First-principles data

* HfO8Si2Zr (I-4m2): DFT-PBEsol (remark: doubtful: it includes the strain energy of another functional's geometry) E_f -3.27 eV atom⁻¹
* ordered ZrAs0.25P1.75 (Pm): DFT-PBE (remark: doubtful: it includes the strain energy of another functional's geometry) mixing energy relative to ZrAs2 and ZrP2 in the Pnma structure 18.05 meV atom⁻¹